* C3≡Si• dangling bond near the SiO2/4H-SiC(1-100) interface, 0.3 Å into the 4H-SiC from interface 2, total charge 0, reaction: Si• + H2 → Si-H + H: LC-ωPBE (remark: one path at one site in one model; the end is hardly a minimum; the same calculation in HSE06 missed its lab check) E_FS relative to neutral DB + H2(g) 0.83 eV